{"compound": "Au₃O₄", "space_group": "P2₁/c, #14", "method": "PBEsol", "remark": "without LO-TO splitting", "ω_max(Γ) [1/cm]": 583}